GaCl(OH)⁺ formation from gas-phase GaCl$_{2}$(OH) (e⁻ + GaCl$_{2}$(OH) → GaCl(OH)⁺ + Cl + 2e⁻)
functional: r²SCAN-D4//ωB97X-D3(BJ)
remark: not checked against measurements
thermochemical threshold energy at 0 K: 12.24 eV

C6* (ring) → C6* (chain) on Ru(10$\bar{1}$5), chain-C6: a chain of bare carbon atoms, ring-C6: a ring of bare carbon atoms
functional: rev-vdW-DF2
remark: not checked against measurements
reaction energy (each species adsorbed separately): -1.55 eV

CH3CH2CH2CH3 adsorbed on Co/Si-terminated CoSi(100)
functional: rev-vdW-DF2
longest C-C bond length within the adsorbate: 1.53 Å

Si(OH)$_{2}$F–OSi(OH)$_{3}$ + H$_{3}$O⁺(aq) (Si–O acid hydrolysis, SiO$_{2}$ cluster model), 3 further explicit waters, etchant at 1 mol/L, an alternative to the lowest path found, associative path
functional: DLPNO-CCSD(T)/CBS//B3LYP-D4 plus ωB97M-V/SMD solvation
remark: this method missed its lab check; probably too high, as the hydronium must stay beside the bond
Gibbs energy barrier at 25 °C (largest rise from the reactants or any minimum reached first): 91.0 kJ/mol

dual cation-doped m-Hf$_{0.5}$Zr$_{0.5}$O$_{2}$ (P21/c) with Y on 3.12% and Gd on 3.12% of cation sites and charge-compensating vacancies on 1.56% of O sites, stress-free, one quasi-random Hf15Zr15YGdO63 cell
functional: r²SCAN+rVV10
monoclinic angle: 99.2 degrees
volume per cation site: 35.18 Å³

Rh(C$_{2}$H$_{5}$)(PF$_{3}$)$_{2}$* dissociation into Rh(PF$_{3}$)$_{2}$* and C$_{2}$H$_{5}$* on Rh(111)
functional: rev-vdW-DF2
remark: this method missed its lab check
activation barrier from the adsorbed reactant: 0.47 eV

beta-Si3N4 [P63/m], Se on N's site, on the N site with 3 Si neighbours at a mean 1.73 Å, net spin 0 μB at charge +1 and 1 μB at charge 0, in a metastable form at charge +1
functional: DD-r²SCAN
remark: one charge is never the lowest (negative U); one vibration describes it poorly; such barriers missed their lab check, and real ones can be far lower
classical capture barrier from the configuration-coordinate curves (hole capture at charge 0): 1.07 eV

the gas-phase reaction [Ga(OH)]2 → 2 Ga(OH)
functional: ωB97M(2)//PBE0-D3(BJ)
remark: not checked against measurements
dissociation enthalpy at 298 K: 111.4 kJ/mol